Computed values

InGa3TeSe3 (P3m1) (+3% uniaxial strain along [11-20]) was studied in PBE+D3(BJ), where its lowest zone-center optical phonon frequency (negative if imaginary) equals 16.76 cm⁻¹. PbSnSTe (Pmmn) (+2.4% uniaxial strain along [001], other dimensions held) was studied in PBE, where its lowest zone-center optical phonon frequency (negative if imaginary) equals -56.44 cm⁻¹. the Au-Cu-Sn compound Au3Cu3Sn2 (Pm) was studied in PET-OMat-S (machine-learned potential), where its lowest zone-center optical phonon frequency (negative if imaginary) equals 39.99 cm⁻¹. A sheet of MgCdBr4 was studied in PET-OMAD-S (machine-learned potential), where its lowest zone-center optical phonon frequency (negative if imaginary) equals 55.47 cm⁻¹.